Relaxed structures from a DFT study of Be on Zr's site in HfZrO4 (P21)

They can include metastable forms and reference structures, such as a clean host or a free molecule. Learned potentials proposed many of the starting structures, and made any amorphous part.

A periodic cell (BeHf16O64Zr15, charge -2), relaxed in DD-RSH-CAM with forces of up to 0.40 eV/Å left:
96
Lattice="-0.0046 0 10.5321 10.0993 0 5.2652 -0.0023 10.1551 5.266" pbc="T T T"
O 2.284 0.894 1.892
O 2.9 3.195 3.278
O 5.207 1.25 3.803
O 0.165 6.389 3.82
O 0.1 1.203 3.983
O 7.855 0.755 4.522
O 2.834 5.802 4.544
O 2.864 0.693 4.56
Hf 3.82 2.502 5.059
Hf 1.13 0.038 5.417
Hf 1.143 5.063 5.426
O 7.183 3.244 5.963
O 2.183 3.284 5.966
O 2.229 8.422 6.02
O 9.813 1.176 6.427
O 4.85 1.254 6.431
O 4.873 6.339 6.444
O 4.852 3.805 6.707
O 7.212 0.731 7.181
O 2.171 0.752 7.172
O 2.191 5.834 7.175
O 7.232 5.798 7.176
Zr 6.219 2.515 7.713
Zr 1.172 7.598 7.749
Zr 6.253 7.58 7.747
Zr 1.167 2.545 7.76
Zr 8.969 0.067 8.072
Zr 8.95 5.01 8.055
Zr 3.845 5.073 8.065
Zr 3.862 10.129 8.069
O 2.86 3.284 8.626
O 7.861 3.269 8.607
O 2.848 8.353 8.621
O 7.905 8.377 8.614
O 0.161 1.29 9.137
O 5.172 1.255 9.066
O 0.135 6.33 9.096
O 5.183 6.337 9.082
O 0.208 3.794 9.329
O 5.221 3.804 9.343
O 0.182 8.854 9.339
O 5.212 8.865 9.368
O 10.084 3.943 9.476
O 2.816 0.765 9.79
O 7.818 0.771 9.787
O 2.816 5.819 9.817
O 7.843 5.895 9.799
Hf 3.892 2.511 10.324
Hf 8.936 2.516 10.344
Hf 3.84 7.59 10.374
Hf 8.914 7.615 10.353
Hf 6.242 5.064 10.699
Hf 6.229 10.142 10.709
Hf 1.147 0.047 10.752
Hf 1.143 5.021 10.765
O 2.256 3.269 11.306
O 7.269 3.314 11.272
O 2.201 8.382 11.259
O 7.255 8.369 11.257
O 4.9 1.265 11.69
O 4.877 6.332 11.707
O 9.915 6.352 11.715
O 9.895 1.3 11.797
O 4.902 3.797 11.966
O 9.955 3.821 12.024
O 4.881 8.868 11.992
O 9.96 8.872 11.994
O 7.237 0.743 12.434
O 2.193 5.836 12.449
O 7.24 5.824 12.45
Be 2.191 2.434 12.657
Zr 6.25 2.529 13.001
Zr 1.159 7.643 12.985
Zr 6.244 7.609 13.014
Zr 3.84 5.041 13.317
Zr 8.905 5.058 13.339
Zr 3.825 10.137 13.313
Zr 8.906 0.031 13.358
O 7.901 3.293 13.907
O 2.841 8.349 13.896
O 7.894 8.369 13.895
O 5.19 6.335 14.348
O 5.198 3.797 14.611
O 0.161 8.924 14.623
O 5.194 8.873 14.63
O 7.866 5.837 15.083
Hf 3.843 7.593 15.633
Hf 8.91 7.608 15.616
Hf 8.945 2.547 15.699
Hf 6.213 5.044 15.972
Hf 6.227 10.125 15.964
O 7.249 8.356 16.523
O 9.957 6.406 16.986
O 9.75 3.916 17.074
O 9.912 8.925 17.224
O 4.891 8.866 17.261

A periodic cell (BeHf16O64Zr15, charge -1, net moment 1 μB), relaxed in DD-RSH-CAM with forces of up to 0.43 eV/Å left:
96
Lattice="-0.0046 0 10.5321 10.0993 0 5.2652 -0.0023 10.1551 5.266" pbc="T T T"
O 2.261 0.922 1.903
O 2.886 3.211 3.282
O 5.179 1.246 3.801
O 0.154 6.364 3.824
O 0.042 1.221 3.934
O 2.819 0.715 4.55
O 7.834 0.768 4.512
O 2.823 5.82 4.546
Hf 3.808 2.511 5.063
Hf 1.142 5.058 5.426
O 2.175 3.289 5.974
O 7.187 3.25 5.973
O 2.254 8.452 6.04
O 9.784 1.146 6.418
O 4.833 1.263 6.437
O 4.877 6.352 6.448
O 4.844 3.818 6.697
O 2.186 0.732 7.199
O 7.171 0.726 7.182
O 2.186 5.838 7.17
O 7.234 5.798 7.176
Zr 6.202 2.547 7.706
Zr 6.259 7.58 7.745
Zr 1.169 2.542 7.753
Zr 1.178 7.593 7.758
Zr 8.945 4.991 8.046
Zr 3.847 10.128 8.049
Zr 3.837 5.076 8.062
O 2.863 3.276 8.619
O 7.842 3.269 8.634
O 2.846 8.363 8.63
O 7.901 8.384 8.622
O 0.156 1.283 9.126
O 5.228 1.256 9.091
O 0.138 6.342 9.101
O 5.18 6.344 9.085
O 0.206 3.795 9.322
O 5.216 3.815 9.334
O 0.176 8.887 9.35
O 5.204 8.866 9.363
O 10.088 3.909 9.48
O 7.973 0.727 9.794
O 2.834 0.767 9.8
O 2.81 5.828 9.809
O 7.836 5.891 9.798
Hf 3.904 2.517 10.325
Hf 8.886 2.587 10.405
Hf 3.846 7.586 10.368
Hf 8.908 7.599 10.354
Hf 1.157 0.042 10.75
Hf 6.222 5.083 10.695
Hf 6.201 10.148 10.689
Hf 1.142 5.021 10.763
Hf 1.189 10.122 10.752
O 2.271 3.284 11.293
O 7.24 3.33 11.28
O 2.207 8.372 11.279
O 7.273 8.406 11.272
O 4.906 1.266 11.697
O 9.933 1.289 11.744
O 4.87 6.34 11.71
O 9.914 6.341 11.717
O 4.897 3.803 11.968
O 9.922 3.81 12.023
O 9.965 8.842 11.984
O 4.878 8.87 11.985
O 7.263 0.777 12.412
O 2.193 5.835 12.448
O 7.235 5.833 12.44
Be 2.219 2.462 12.632
Zr 6.229 2.537 13.023
Zr 1.165 7.613 13.022
Zr 6.221 7.597 13.009
Zr 8.863 10.132 13.222
Zr 3.833 5.042 13.322
Zr 8.897 5.073 13.348
Zr 3.853 10.139 13.336
Zr 8.906 0.022 13.359
O 7.89 3.306 13.91
O 7.89 8.345 13.878
O 2.849 8.355 13.905
O 5.187 6.332 14.354
O 5.193 3.794 14.614
O 0.164 8.91 14.638
O 5.212 8.875 14.631
O 7.868 5.848 15.085
Hf 3.848 7.6 15.636
Hf 8.928 7.614 15.626
Hf 8.939 2.549 15.687
Hf 6.214 5.052 15.968
Hf 6.258 10.132 15.973
O 7.272 8.371 16.526
O 9.954 6.397 16.991
O 9.758 3.899 17.077
O 4.925 8.89 17.252
O 9.934 8.906 17.26

A periodic cell (BeHf16O64Zr15, charge +4), relaxed in DD-RSH-CAM with forces of up to 0.14 eV/Å left:
96
Lattice="-0.0046 0 10.5321 10.0993 0 5.2652 -0.0023 10.1551 5.266" pbc="T T T"
O 2.235 0.753 1.893
O 1.934 3.225 2.91
O 0.649 3.732 2.942
Be 1.643 1.601 3.105
O 0.232 1.237 3.791
O 5.171 1.258 3.85
O 0.15 6.362 3.868
O 2.672 1.042 4.34
O 0.213 3.809 4.267
Hf 3.894 2.453 5.285
Hf 1.242 5.178 5.567
O 7.303 3.359 6.002
O 2.227 8.43 6.002
O 2.312 3.425 6.127
O 9.862 1.292 6.354
O 4.864 6.313 6.437
O 4.92 1.228 6.478
O 4.921 3.765 6.773
O 2.306 0.849 7.019
O 7.301 0.82 7.085
O 7.194 5.825 7.152
O 2.272 5.954 7.157
Zr 1.121 2.405 7.618
Zr 6.321 2.531 7.734
Zr 6.25 7.616 7.742
Zr 1.208 7.696 7.739
Zr 8.98 0.071 7.986
Zr 3.943 5.163 8.037
Zr 3.906 10.113 8.009
Zr 8.785 5.205 8.144
O 8.012 3.333 8.592
O 7.941 8.302 8.615
O 2.821 8.511 8.699
O 2.574 3.464 8.875
O 0.105 1.295 9
O 5.251 1.244 9.069
O 5.241 6.346 9.097
O 0.166 6.369 9.091
O 5.185 3.795 9.332
O 0.159 8.87 9.312
O 5.232 8.874 9.328
O 2.832 0.811 9.716
O 7.889 0.793 9.723
O 2.833 6.007 9.675
O 7.862 5.857 9.81
O 2.34 3.478 10.294
Hf 4.073 2.372 10.366
Hf 8.849 2.447 10.365
Hf 3.888 7.635 10.377
Hf 8.974 7.649 10.394
Hf 1.187 5.274 10.527
Hf 1.177 10.088 10.637
Hf 1.177 0.078 10.709
Hf 6.218 5.057 10.71
Hf 6.247 10.08 10.709
O 7.188 3.264 11.207
O 2.256 8.427 11.284
O 7.289 8.37 11.275
O 4.942 1.166 11.701
O 9.958 1.208 11.658
O 4.852 6.301 11.721
O 9.931 6.377 11.773
O 9.962 8.924 11.946
O 4.75 3.706 12.004
O 9.932 3.781 12.018
O 4.921 8.852 11.977
O 2.201 5.837 12.305
O 7.297 0.774 12.362
O 7.226 5.791 12.423
Zr 6.202 2.457 12.994
Zr 1.193 7.574 13.024
Zr 6.293 7.594 13.028
Zr 3.854 5.164 13.263
Zr 3.868 10.091 13.319
Zr 8.853 5.048 13.386
O 7.75 3.324 13.885
O 2.838 8.363 13.883
O 7.881 8.437 13.915
O 5.188 6.33 14.338
O 4.897 3.801 14.645
O 0.182 8.924 14.605
O 5.192 8.865 14.614
O 7.813 0.678 14.94
O 9.994 3.907 14.938
O 2.777 5.852 14.98
O 7.794 5.919 15.026
Hf 8.776 2.362 15.565
Hf 3.835 7.607 15.63
Hf 8.893 7.604 15.602
Hf 6.185 5.049 15.923
Hf 6.299 10.066 15.92
O 7.302 8.396 16.563
O 9.848 6.193 17
O 4.904 8.837 17.225
O 9.969 8.807 17.199
Zr 8.901 10.057 18.536

A periodic cell (BeHf16O64Zr15, charge +4), relaxed in HSE06 with forces of up to 0.51 eV/Å left:
96
Lattice="-0.0046 0 10.5321 10.0993 0 5.2652 -0.0023 10.1551 5.266" pbc="T T T"
O 2.219 0.722 1.905
O 1.997 3.215 2.908
O 0.684 3.728 2.923
Be 1.651 1.605 3.106
O 0.244 1.267 3.816
O 5.189 1.259 3.872
O 0.169 6.357 3.882
O 0.234 3.816 4.248
O 7.845 0.657 4.435
O 2.692 1.018 4.358
Hf 3.898 2.466 5.273
Hf 1.233 5.193 5.568
O 7.285 3.349 5.984
O 2.203 8.408 5.976
O 2.292 3.411 6.112
O 9.868 1.333 6.38
O 4.853 6.324 6.449
O 4.897 1.239 6.491
O 4.9 3.775 6.756
O 2.266 0.831 7.048
O 7.28 0.805 7.102
O 7.174 5.803 7.168
O 2.247 5.935 7.182
Zr 1.1 2.431 7.622
Zr 6.312 2.546 7.732
Zr 6.245 7.624 7.733
Zr 1.198 7.713 7.726
Zr 8.987 0.093 7.992
Zr 3.941 5.172 8.044
Zr 3.916 10.113 8.017
Zr 8.79 5.204 8.145
O 8.036 3.317 8.569
O 7.963 8.271 8.591
O 2.848 8.473 8.677
O 2.584 3.444 8.888
O 0.128 1.293 9.023
O 5.268 1.248 9.081
O 0.174 6.385 9.094
O 5.252 6.351 9.116
O 5.196 3.8 9.314
O 0.171 8.894 9.293
O 5.25 8.88 9.31
O 2.854 0.79 9.741
O 7.908 0.777 9.745
O 2.853 5.979 9.703
O 7.878 5.838 9.829
O 2.323 3.458 10.316
Hf 4.079 2.383 10.367
Hf 8.855 2.464 10.363
Hf 3.894 7.646 10.372
Hf 8.97 7.659 10.387
Hf 1.188 5.275 10.534
Hf 1.166 0.092 10.708
Hf 6.208 5.066 10.715
Hf 1.165 10.103 10.653
Hf 6.237 10.094 10.711
O 7.165 3.243 11.188
O 2.232 8.41 11.263
O 7.265 8.351 11.251
O 4.927 1.177 11.717
O 9.927 1.213 11.683
O 4.842 6.314 11.733
O 9.907 6.385 11.786
O 9.938 8.942 11.924
O 4.739 3.72 11.986
O 9.91 3.788 11.986
O 4.905 8.864 11.957
O 2.189 5.829 12.317
O 7.267 0.746 12.389
O 7.204 5.773 12.437
Zr 6.197 2.477 12.999
Zr 1.187 7.586 13.02
Zr 6.282 7.606 13.023
Zr 3.85 5.167 13.269
Zr 3.868 10.104 13.324
Zr 8.856 5.066 13.382
O 7.782 3.298 13.861
O 2.856 8.345 13.865
O 7.904 8.419 13.889
O 5.2 6.332 14.357
O 4.924 3.793 14.62
O 0.197 8.925 14.585
O 5.207 8.869 14.595
O 10.013 3.908 14.911
O 2.796 5.831 14.999
O 7.809 5.907 15.039
Hf 8.783 2.372 15.566
Hf 3.841 7.615 15.624
Hf 8.899 7.617 15.589
Hf 6.18 5.063 15.926
Hf 6.294 10.076 15.927
O 7.283 8.376 16.539
O 9.84 6.194 17.006
O 4.887 8.846 17.201
O 9.95 8.813 17.18
Zr 8.903 10.068 18.54

A periodic cell (BeHf16O64Zr15, charge +1, net moment 1 μB), relaxed in HSE06 with forces of up to 0.16 eV/Å left:
96
Lattice="-0.0046 0 10.5321 10.0993 0 5.2652 -0.0023 10.1551 5.266" pbc="T T T"
O 2.131 0.063 1.927
Be 0.557 2.403 2.28
O 0.123 1.506 3.649
O 5.303 1.274 3.932
O 0.201 6.423 3.866
O 0.024 3.99 4.24
O 2.856 0.827 4.454
O 2.862 5.8 4.51
O 7.975 0.721 4.574
Hf 3.926 2.441 5.27
Hf 1.228 0.046 5.41
Hf 1.171 5.127 5.458
O 2.219 3.309 5.892
O 2.188 8.333 5.947
O 7.183 3.245 5.955
O 10.041 1.32 6.435
O 4.907 1.229 6.535
O 4.876 6.314 6.465
O 4.866 3.78 6.752
O 2.264 0.796 7.143
O 7.286 0.767 7.184
O 2.189 5.843 7.215
O 7.22 5.765 7.178
Zr 1.198 2.566 7.736
Zr 1.197 7.693 7.739
Zr 6.259 2.555 7.782
Zr 6.281 7.558 7.75
Zr 8.984 0.074 8.049
Zr 3.842 5.097 8.111
Zr 8.973 5.071 8.105
Zr 3.992 10.091 8.136
O 7.88 3.312 8.639
O 2.94 8.254 8.649
O 7.929 8.379 8.61
O 2.842 3.291 8.696
O 0.166 1.315 9.052
O 5.216 6.341 9.137
O 5.247 1.26 9.157
O 0.201 6.404 9.15
O 0.225 8.984 9.305
O 0.161 3.842 9.388
O 5.239 3.804 9.364
O 5.255 8.884 9.366
O 7.935 0.729 9.828
O 2.849 0.763 9.838
O 7.874 5.893 9.807
O 2.847 5.784 9.89
Hf 3.947 2.508 10.371
Hf 8.945 2.566 10.351
Hf 3.876 7.594 10.394
Hf 8.942 7.639 10.361
Hf 1.134 0.008 10.617
Hf 6.268 5.077 10.708
Hf 6.3 10.142 10.733
Hf 1.126 5.09 10.763
O 2.226 3.265 11.313
O 7.233 3.288 11.27
O 7.25 8.348 11.255
O 2.228 8.437 11.255
O 9.974 1.292 11.674
O 4.842 1.233 11.793
O 4.887 6.344 11.768
O 9.908 6.382 11.771
O 9.886 8.911 11.896
O 4.832 3.797 11.985
O 4.906 8.88 11.987
O 9.95 3.824 12.052
O 7.234 0.774 12.46
O 2.188 5.844 12.458
O 7.237 5.807 12.467
O 2.139 2.829 12.686
Zr 6.222 2.552 13.019
Zr 6.296 7.636 13.021
Zr 1.181 7.651 13
Zr 8.917 0.017 13.297
Zr 3.906 5.193 13.277
Zr 8.932 5.121 13.366
Zr 3.886 10.126 13.364
O 7.839 3.335 13.941
O 2.886 8.343 13.893
O 7.962 8.366 13.891
O 5.254 6.344 14.382
O 0.19 8.923 14.543
O 4.923 3.788 14.593
O 5.252 8.876 14.628
O 7.901 5.854 15.114
Hf 3.913 7.584 15.643
Hf 8.947 7.66 15.623
Hf 8.919 2.561 15.652
Hf 6.231 5.048 15.983
Hf 6.267 10.138 15.988
O 7.275 8.37 16.535
O 9.91 6.365 17.029
O 4.907 8.838 17.242
O 9.944 8.915 17.188
O 9.882 3.752 17.281

A periodic cell (BeHf16O64Zr15, charge +4), relaxed in DD-RSH-CAM with forces of up to 0.39 eV/Å left:
96
Lattice="-0.0046 0 10.5321 10.0993 0 5.2652 -0.0023 10.1551 5.266" pbc="T T T"
O 2.228 0.763 1.91
O 0.729 3.717 2.93
O 2.035 3.227 3.018
Be 1.681 1.586 3.149
O 0.247 1.252 3.811
O 5.161 1.267 3.84
O 0.147 6.373 3.864
O 0.203 3.843 4.22
O 2.681 1.009 4.36
Hf 3.891 2.462 5.273
Hf 1.242 5.176 5.565
O 7.292 3.355 5.994
O 2.227 8.438 6.002
O 2.292 3.412 6.115
O 9.847 1.294 6.359
O 4.854 6.312 6.442
O 4.901 1.226 6.474
O 4.907 3.764 6.765
O 2.275 0.84 7.044
O 7.285 0.809 7.096
O 7.18 5.821 7.161
O 2.263 5.944 7.16
Zr 1.102 2.419 7.625
Zr 6.317 2.537 7.73
Zr 6.248 7.622 7.743
Zr 1.207 7.698 7.74
Zr 8.984 0.082 7.985
Zr 3.944 5.168 8.038
Zr 3.909 10.107 8.003
Zr 8.783 5.207 8.145
O 8.019 3.326 8.575
O 7.945 8.294 8.611
O 2.831 8.495 8.688
O 2.591 3.456 8.863
O 0.106 1.294 9.008
O 5.252 1.247 9.066
O 5.241 6.35 9.108
O 0.161 6.372 9.085
O 5.196 3.797 9.324
O 0.158 8.877 9.311
O 5.238 8.879 9.322
O 2.839 0.806 9.732
O 7.899 0.797 9.726
O 2.83 6.004 9.675
O 7.865 5.85 9.815
O 2.345 3.481 10.281
Hf 4.078 2.377 10.363
Hf 8.863 2.462 10.354
Hf 3.888 7.639 10.373
Hf 8.973 7.655 10.397
Hf 1.187 5.272 10.523
Hf 1.173 0.083 10.718
Hf 6.21 5.055 10.716
Hf 1.166 10.085 10.654
Hf 6.241 10.088 10.709
O 7.19 3.255 11.198
O 2.246 8.415 11.278
O 7.282 8.374 11.27
O 4.941 1.162 11.694
O 9.938 1.207 11.673
O 4.843 6.3 11.726
O 9.928 6.375 11.771
O 9.959 8.922 11.95
O 4.762 3.704 11.996
O 9.918 3.781 11.995
O 4.914 8.854 11.969
O 2.198 5.827 12.306
O 7.284 0.754 12.366
O 7.22 5.797 12.423
Zr 6.214 2.448 12.986
Zr 1.198 7.571 13.023
Zr 6.284 7.601 13.027
Zr 3.852 5.155 13.271
Zr 3.861 10.099 13.316
Zr 8.846 5.055 13.376
O 7.759 3.319 13.875
O 2.839 8.363 13.882
O 7.88 8.437 13.913
O 5.19 6.335 14.346
O 4.897 3.81 14.646
O 0.181 8.932 14.61
O 5.191 8.87 14.605
O 7.807 0.689 14.939
O 10.009 3.901 14.909
O 2.775 5.86 14.982
O 7.799 5.911 15.027
Hf 8.774 2.37 15.559
Hf 3.839 7.612 15.629
Hf 8.892 7.603 15.597
Hf 6.178 5.052 15.923
Hf 6.305 10.062 15.914
O 7.298 8.385 16.555
O 9.843 6.184 16.997
O 4.903 8.836 17.215
O 9.962 8.804 17.202
Zr 8.902 10.059 18.543

A periodic cell (BeHf16O64Zr15, charge +1, net moment 1 μB), relaxed in DD-RSH-CAM with forces of up to 0.20 eV/Å left:
96
Lattice="-0.0046 0 10.5321 10.0993 0 5.2652 -0.0023 10.1551 5.266" pbc="T T T"
O 2.154 0.106 1.919
Be 0.559 2.393 2.234
O 0.073 1.536 3.596
O 0.181 6.415 3.85
O 5.302 1.269 3.924
O 2.854 0.84 4.454
O 7.964 0.73 4.557
Hf 3.928 2.433 5.287
Hf 1.265 0.009 5.429
Hf 1.171 5.115 5.462
O 2.234 3.324 5.9
O 7.188 3.254 5.965
O 2.207 8.349 5.97
O 10.05 1.307 6.395
O 4.888 6.304 6.446
O 4.925 1.218 6.533
O 4.875 3.77 6.769
O 2.296 0.814 7.134
O 7.31 0.791 7.169
O 7.231 5.778 7.162
O 2.21 5.871 7.2
Zr 1.204 2.548 7.739
Zr 1.202 7.683 7.74
Zr 6.259 2.547 7.788
Zr 6.293 7.539 7.754
Zr 8.987 0.072 8.042
Zr 3.838 5.082 8.104
Zr 8.963 5.058 8.104
Zr 4.011 10.079 8.153
O 7.911 8.396 8.625
O 2.827 3.307 8.697
O 7.849 3.34 8.655
O 2.913 8.296 8.678
O 0.162 1.295 9.025
O 5.238 1.254 9.15
O 5.195 6.336 9.117
O 0.177 6.406 9.127
O 0.217 8.993 9.32
O 0.139 3.839 9.403
O 5.218 3.797 9.382
O 5.239 8.882 9.395
O 10.086 4.006 9.532
O 7.916 0.747 9.811
O 2.838 0.783 9.828
O 7.846 5.919 9.787
O 2.825 5.806 9.868
Hf 8.941 2.546 10.344
Hf 3.936 2.494 10.379
Hf 3.872 7.578 10.392
Hf 8.933 7.625 10.367
Hf 6.272 5.064 10.704
Hf 6.312 10.136 10.738
Hf 1.128 5.084 10.759
O 2.226 3.295 11.3
O 7.25 3.304 11.283
O 2.25 8.437 11.284
O 7.271 8.368 11.276
O 10.005 1.28 11.641
O 4.857 1.226 11.786
O 4.891 6.327 11.752
O 9.918 6.373 11.756
O 9.91 8.903 11.914
O 4.844 3.786 12.003
O 4.929 8.868 12.021
O 9.975 3.818 12.075
O 7.256 0.792 12.446
O 2.2 5.849 12.447
O 7.253 5.825 12.451
O 2.122 2.822 12.652
Zr 6.234 2.543 13.015
Zr 1.184 7.63 13.017
Zr 6.307 7.624 13.033
Zr 3.914 5.191 13.272
Zr 8.93 5.109 13.361
Zr 3.894 10.116 13.367
O 2.862 8.366 13.915
O 7.942 8.39 13.911
O 7.818 3.355 13.953
O 5.241 6.339 14.362
O 4.908 3.789 14.611
O 0.172 8.907 14.559
O 5.23 8.87 14.659
O 2.839 5.812 15.026
O 7.881 5.875 15.097
Hf 8.947 7.655 15.622
Hf 8.906 2.554 15.652
Hf 3.887 7.573 15.653
Hf 1.138 10.143 15.87
Hf 6.233 5.04 15.972
Hf 6.272 10.126 15.989
O 7.301 8.389 16.553
O 9.922 6.354 17.016
O 9.965 8.9 17.21
O 9.873 3.743 17.284
O 4.934 8.829 17.278
Zr 8.91 10.154 18.558
